With GGA-PBE, we obtain for a sheet of GaCl3 a lowest optical-branch frequency at the BZ center (negative for an imaginary mode) of 93.37 1/cm.

With HSE06@PBE, we obtain for GeSiO4 (space group Fmmm) (on the lattice of SnSiO4) a calculated band-gap energy of 3.18 eV.

Calculations on 2H-tantalum disulfide (at 1.5 gigapascals) with PBE+SOC yield a calculated band-gap energy of 0.00 eV.

With LDA, we obtain for Ni3RuGeSi3 (space group R3) a heat of formation of -0.52 eV per atom.

Calculations on a sheet of ScBiSb2Se2Te4 (+3% uniaxial strain along a shortest lattice vector) with HSE06 (remark: doubtful) yield an electron affinity χ of 4.67 eV.

With RPBE, we obtain for AgNi (space group P4/mmm) (remark: doubtful: it includes the strain energy of another functional's geometry) a heat of formation of 0.29 eV per atom.

Calculations on BiInCu6 (space group Pmm2) ((001) biaxial strain, ε = +3%) with PET-MAD-S 1.6 (machine-learned potential) yield a total energy per atom referenced to zero strain of 8.403 meV per atom and a mean in-plane stress (negative in compression) of 2.953 GPa.

With GGA-PBEsol, we obtain for TiZrLaKO6 (space group I-4) ((001) biaxial strain, ε = +1.5%) a total energy per atom referenced to zero strain of 5.053 meV per atom and a mean in-plane stress (negative in compression) of 4.433 GPa.

With LDA, we obtain for InZr2C MAX phase ((0001) biaxial strain, ε = -3%) a density of states within about 0.2 eV of the Fermi energy of 0.331 states/eV per atom, a total energy per atom referenced to zero strain of 32.94 meV per atom and a mean in-plane stress (negative in compression) of -9.908 GPa.

With PET-OMat-S (machine-learned potential), we obtain for Fe3Co3Ga2C (space group P4mm) an elastic modulus C44 of 96.51 GPa.

Calculations on HfSeS (space group P-3m1) with r2SCAN+rVV10 yield a lowest optical-branch frequency at the BZ center (negative for an imaginary mode) of 15.49 1/cm.

With GGA-PBEsol, we obtain for PtNa2C2 (space group P-3m1) a volume of 18.1 A^3/atom.

Calculations on Cd2SSe (space group P3m1) (+2.25% biaxial strain in the (11-20) plane) with Stillinger-Weber (force field) yield a total energy per atom referenced to zero strain of 9.705 meV per atom and a mean in-plane stress (negative in compression) of 2.575 GPa.

With PW91, we obtain for LiIn3 (space group Pm-3m) (on the lattice of YIn3) a longitudinal acoustic velocity (polycrystalline average) of 2.448 km s⁻¹, a polycrystalline transverse sound velocity of 1.106 km s⁻¹ and a Debye temperature derived from elastic moduli of 126.7 K.

Calculations on RuTiSr2O6 (space group P4/mmm) ((100) biaxial strain, ε = -1.2%) with r²SCAN yield a cell length c of 7.773 Å, a crystallographic density Dx of 5.867 g/cm3, an average nearest-neighbour interatomic distance of 2.096 Å, a d_min(Ru–first shell) of 1.938 Å, a longest Ru bond length in the first coordination shell of 1.974 Å and a strain along the (100) plane normal of 0.665 %.

Calculations on Cr2InKF10 (space group Pmma) with r²SCAN yield a max. atomic spin moment ms of 2.830 μB.

Calculations on gadolinium scandate (GdScO3) (space group Pnma) (uniaxial [010] strain of -0.8%) with GGA-PBEsol (remark: doubtful) yield an orientationally averaged effective hole mass (harmonic average) of 1.029 m0.

With GGA-PBEsol, we obtain for B2 MnNi (space group Pm-3m) (at 10 gigapascals) a density of states within about 0.2 eV of the Fermi energy of 0.805 states/eV per atom, a mean magnitude of the group velocity on the Fermi surface of 3.461 10⁵ m/s, a spin polarisation of the electronic states near the Fermi level of -58.51 %, a max. atomic spin moment ms of 3.357 μB, an orientationally averaged unscreened plasma frequency of 5.774 eV and a product of resistivity and electron mean free path, averaged over directions of 7.202 10⁻¹⁶ Ω m².

With MACE-MPA-0 (machine-learned potential), we obtain for Au2PdNiSi4 (space group Pm) a heat of formation of -0.18 eV per atom.

Calculations on InLiOTe (space group Pmm2) (+1.6% biaxial (001) strain at constant perpendicular cell length) with r²SCAN yield a density of states within about 0.2 eV of the Fermi energy of 0.198 states/eV per atom and a mean magnitude of the group velocity on the Fermi surface of 4.277 10⁵ m/s.

With PET-OMat-S+D3(BJ) (machine-learned potential), we obtain for ZnGaAlO4 (space group Imma) (+1.5% biaxial strain in the (100) plane) a volume of 10.3 A^3/atom.

Calculations on MoW2Si6 (space group C222) (uniaxial [100] strain of -1.5%) with PET-OMAD-S (machine-learned potential) yield a volume of 13.2 A^3/atom.

With PET-OMat-S (machine-learned potential), we obtain for zirconium carbide (ZrC) (space group P63/mmc) a lowest optical-branch frequency at the BZ center (negative for an imaginary mode) of 200.2 1/cm.

Calculations on In9Ni2K (space group P6/mmm) ((11-20) biaxial strain, ε = +2%) with GGA-PBEsol yield a density of states within about 0.4 eV of the Fermi energy of 0.347 states/eV per atom, a total energy per atom referenced to zero strain of 4.904 meV per atom and a mean in-plane stress (negative in compression) of 1.658 GPa.